Simulation summary

AlScTi2O6 [P4/mmm] by PBE -> ΔH_f -2.10 eV/atom
InSc5N6 [C2/m] by r²SCAN (remark: doubtful: it includes the strain energy of another functional's geometry) -> ΔH_f -1.82 eV/atom
PdNiGeSi [Pmn21] by r²SCAN (remark: doubtful: it includes the strain energy of another functional's geometry) -> ΔH_f -0.36 eV/atom
AuK5CO [R3m] by PBE+D3(BJ) (remark: doubtful: it includes the strain energy of another functional's geometry) -> ΔH_f 0.05 eV/atom
NiCoSi [F-43m] by PBEsol -> ΔH_f -0.08 eV/atom
ordered Zr1.5Ti0.5O3S [Pm] by r²SCAN -> ΔH_f -3.07 eV/atom
Ge13C3 [Cm] by PBE -> ΔH_f 0.44 eV/atom
ordered ReS1.5Se0.5 [P3m1] by PBE+D3(BJ) -> ΔH_f -0.31 eV/atom